Calculated properties

| crystal | space group | case | method | result |
|---|---|---|---|---|
| AuNaI₄O₁₂ | P1 | W_{I} center (site 2 of 4), 1 in 8 | r2SCAN | cell spin magnetic moment 1 Bohr magnetons; largest on-site spin moment 0.504 Bohr magnetons |
| Ti6VRh5 | Cmmm | (010) surface, 12.9 Å film | r2SCAN+SOC | calculated VBM–CBM gap 0.0 eV |